Computed values

Calculations on titanium niobium aluminum carbide (Ti2NbAlC2) (#186) with PET-OMat-S (machine-learned potential) yield an elastic constant C44 of 125.5 GPa, a Poisson's ratio (Hill average) of 0.206, a longitudinal speed of sound in a polycrystal of 8.061 km/s, a transverse speed of sound in a polycrystal of 4.904 km/s and an elastic Debye temperature of 684.8 K.
Calculations on Hg2ZnSeTe2 (Cm) with LDA (remark: doubtful: it includes the strain energy of another functional's geometry) yield a formation energy of -0.24 eV/atom.
Calculations on Al5N2Sb3 (#44) with GGA-PBEsol yield a volume of 19.3 Å³/atom.
Calculations on the Rh-Ni compound Rh2Ni3 (#71) (-1% (100) biaxial strain) with r²SCAN (remark: doubtful: two programs disagree under PBEsol) yield a net magnetic moment of 0.90 μB/atom.